Simulation summary

Task: estimate the r2SCAN ΔSCF on r2SCAN+rVV10 geometries result for an N atom (in C6H18HfMgN3O; bonded to 2 C, Hf and Mg) of the adsorbed product of the step Mg-O-H* + Hf(NMe2)4 → Mg-O-Hf(NMe2)3* + HNMe2 (earlier: MgCp2 binds at O-H and loses Cp as CpH, then H2O replaces the grafted group's Cp with OH, releasing CpH) on (101) face of alpha-cristobalite SiO2 carrying 4.9 hydroxyls per square nanometre as single silanols (at a coverage of 0.61/nm²) (remark: not checked against measurements; the product may have lower forms).
Answer: N 1s XPS chemical shift vs. N bonded to 2 C and one Hf in gaseous tetrakis(dimethylamido)hafnium 0.97 eV, initial-state contribution to the N 1s core-level shift relative to N bonded to 2 C and Hf in gas-phase Hf(NMe2)4 1.31 eV and N 1s binding-energy shift due to final-state effects, relative to nitrogen bonded to 2 C and Hf in gaseous tetrakis(dimethylamido)hafnium -0.34 eV

Task: estimate the PBEsol ΔSCF on r2SCAN geometries result for a Se substitutional on N in beta-Si3N4 (charge -3, on the N site with 3 Si at 1.73 to 1.74 Å, atom: N with 3 Si at 1.69 to 2.00 Å, 2.9 Å from the defect) (remark: such values missed their lab check).
Answer: N 1s BE shift referenced to the same crystallographic site in the pristine host -2.46 eV and ΔE_B(N 1s) relative to the perfect-crystal N site average -2.37 eV